Calculated properties

* disordered RuO2 layer on Ru(0001), with 3.8 OH per nm² (a model of ruthenium's native oxide), carrying the product of MoCl5 → MoCl4* + Cl*, H2 adsorbed, 1.57 nm² supercell: r2SCAN+rVV10 (remark: a structure isn't fully relaxed; one patch of a glass that a learned potential made; the precursor's own reaction is doubtful) shortest H_mol···H_surf contact 2.16 Å, Q$_{Bader}$(adsorbate) 0.00 e
* bare Mo(110), H2 adsorbed on a full inhibitor layer of pivalic acid (bound by tBuCOOH → C5H9O* + O* + ½ H2; 2.6 per nm²), 1.54 nm² cell: r2SCAN+rVV10 shortest H_mol···H_surf contact 2.48 Å, Q$_{Bader}$(adsorbate) 0.00 e
* amorphous Al2O3 with 7.2 OH per nm², carrying the product of O-H* + MoCp2H2 → O-MoH2(C5H5)* + CpH, H2 adsorbed, 1.11 nm² supercell: r2SCAN+rVV10 (remark: one patch of a glass that a learned potential made; the slab has a lower form) shortest H_mol···H_surf contact 2.42 Å, Q$_{Bader}$(adsorbate) 0.00 e
* amorphous WO3 with 4.1 OH per nm² (a model of tungsten's native oxide), carrying the product of O-H* + MoCp2H2 → O-MoH2(C5H5)* + CpH, H2 adsorbed, 1.46 nm² supercell: r2SCAN+rVV10 (remark: one patch of a glass that a learned potential made) shortest H_mol···H_surf contact 2.00 Å, Q$_{Bader}$(adsorbate) 0.01 e
* OH-terminated amorphous HfO$_{2}$ (6.7 OH nm⁻²), tetrakis(dimethylamido)hafnium adsorbed on a full inhibitor layer of dichlorodimethylsilane (bound by SiMe2Cl2 + H* → SiC2H6Cl* + HCl; 3.3 per nm²), less one molecule per cell,, 1.19 nm² supercell: r2SCAN+rVV10 (remark: one patch of a glass that a learned potential made) shortest H_mol···H_surf contact 2.10 Å, height of the precursor Hf atom above the topmost heavy atom of the undisturbed layer 1.8 Å, Q$_{Bader}$(adsorbate) 0.01 e
* amorphous Ta2O5 with 4.7 OH per nm², carrying the product of O-H* + Ru(cymene)(chd) → O-Ru(cymene)(chd·H)*, H2 adsorbed, 1.27 nm² cell: r2SCAN+rVV10 (remark: one patch of a glass that a learned potential made; the slab has a lower form) shortest H_mol···H_surf contact 2.12 Å, Q$_{Bader}$(adsorbate) 0.00 e
* amorphous Si$_{3}$N$_{4}$, surface groups: 4.3 NH$_{2}$/nm² + 4.3 NH/nm², H2 adsorbed on a full inhibitor layer of butyltrihydroxysilane (bound by Si(nBu)(OH)3 + NH2* → SiC4H11O3* + NH3; 3.4 per nm²), 1.16 nm² supercell: r2SCAN+rVV10 (remark: one patch of a glass that a learned potential made; the slab has a lower form) shortest H_mol···H_surf contact 2.23 Å, Q$_{Bader}$(adsorbate) 0.00 e
* θ-phase TaN(0001) capped by one monolayer of NH in the next N positions, tetrakis(dimethylamido)hafnium adsorbed, 0.89 nm² supercell: r2SCAN+rVV10 (remark: a structure isn't fully relaxed) shortest H_mol···H_surf contact 2.03 Å, Q$_{Bader}$(adsorbate) 0.01 e